Compound; Space group; Method; Electron effective mass m* [m_0]
InSiS; R-3m, no. 166; r²SCAN; 0.24